Computed values

Q: What does HSE06 give for tetragonal C2 Cr1 Mo1 V1 W1 (space group P4mm, tetragonal)?
A: The N(E) within ~0.2 eV of EF is 0.337 states/eV per atom, the shear modulus (VRH average) is 194.1 GPa, the polycrystalline Young's modulus (Hill) is 488.2 GPa, the elastic constant C11 is 618.3 GPa, the elastic constant C12 is 218.2 GPa and the elastic constant C13 is 200.4 GPa.

Q: What does r²SCAN give for tetragonal Al1 Ir2 Zn1 (space group P4/mmm, tetragonal)?
A: The phonon-induced electrical resistivity parallel to the basal plane at 300 K is 2.715 μΩ·cm, the e-ph resistivity at 300 K (I ∥ c) is 3.187 μΩ·cm, the EPC constant λ is 0.122 and the electron mean free path λ (300 K) is 39.90 nm.

Task: estimate the HSE06 result for rhombohedral Ba3 O9 Sc4 (space group R-3m, rhombohedral).
Answer: theoretical smallest valence-to-conduction band gap at the same k-point 5.266 eV

Task: estimate the mBEEF result for NaLiPbGeS4 (space group I-4).
Answer: volume per atom 22.3 Å³ per atom

Task: estimate the r²SCAN result for monoclinic Ag2 C3 Cu1 N3 S3 (space group Cm, monoclinic) (+2.4% (001) biaxial strain).
Answer: ε(0) 6.7

Q: What does optB88-vdW give for tetragonal Co4 Ni1 Pd1 Y6 (space group I4/mmm, tetragonal) (+2.4% [100] uniaxial strain)?
A: The magnetic moment per atom is 0.18 μ_B/atom.

Q: What does optB88-vdW give for hexagonal Nb1 S2 Se2 W1 (space group P-6m2, hexagonal)?
A: The theoretical energy gap is 0.00 eV.

Q: What does PBEsol give for hexagonal Al1 C2 Ta3 (space group P63/mmc, hexagonal) (under uniaxial strain of +1.5% in the [1-100] direction, other dimensions fixed) (remark: without LO-TO splitting)?
A: The top zone-centre optical mode is 694 1/cm.

Task: estimate the PBEsol result for Pb3SnSeS3 (space group Cm).
Answer: volume per atom 25.8 Å³ per atom

Task: estimate the r²SCAN result for TaZnNi (space group P63/mmc).
Answer: volume per atom 13.9 Å³ per atom

Task: estimate the BLYP result for tetragonal Au1 Ca1 Cu1 Ge2 (space group I-4m2, tetragonal).
Answer: ΔHf -0.36 eV/atom

Q: What does PBEsol+SOC give for rhombohedral Ba1 H6 Pd1 (space group R-3m, rhombohedral) (using the SrPdH6 cell parameters) (remark: without LO-TO splitting)?
A: The top zone-centre optical mode is 1979 1/cm.